Crystal & System & Method & Result \\
\hline
reactant adduct in the vapor-phase ligand-exchange step TaH₂(CH₃O)₃ + AlH₃ → TaH₃(CH₃O)₂ + AlH₂(CH₃O) & singlet & ωB97X-D3(BJ) & Ta-O bond length (bond that breaks during the reaction) 1.90 Å; Ta-O Mayer bond order (bond broken by the reaction) 1.12; Al-H bond length (bond that breaks during the reaction) 1.70 Å; Al-H Mayer bond order (bond broken by the reaction) 0.49; Ta–H distance (bond formed in the reaction) 1.95 Å; Mayer bond order for the tantalum–hydrogen bond established in the course of the reaction 0.44 \\
the gas-phase protolysis TaH2(CH3O)3 + H2 → TaH3(CH3O)2 + CH3OH & - & ωB97X-D3(BJ) & length of the first reactant's tantalum–oxygen bond undergoing reaction 1.88 Å; Mayer bond order of the reacting Ta-O bond in the first reactant 1.15; q(Ta) (Hirshfeld, reactant 1) 0.70 e; bond length r(H–H) for the reacting bond of reactant 2 0.76 Å; order of the reacting hydrogen-hydrogen bond in the second reactant from Mayer analysis 1.00 \\
second activated complex formed as H₃PO₄ splits the tantalum–oxygen bond of TaO(OH)₂-OTaO(OH)₂ (a cluster mimicking Ta₂O₅) in aqueous solution & 2 further explicit waters, etchant at 1 mol/L, a path on which the metal first binds the new group; at this point: Ta-O forms & B3LYP-D4/C-PCM & distance between the central Ta and the leaving O 1.919 Å; absolute value of the imaginary frequency 60 cm^-1; forming Ta–O bond distance 3.008 Å; angle θ between the incipient bond and the bond to the leaving group (LG) 76 deg \\
TS for Ta-O bond breaking by H2O in the TaO(OH)₂-OTaO(OH)₂ cluster model of Ta₂O₅, in water & 4 further explicit waters, in pure water, hydrolysis; at this point: Ta-O breaks & B3LYP-D4/C-PCM & distance between the central Ta and the leaving O 2.930 Å; absolute value of the imaginary frequency 65 cm^-1 \\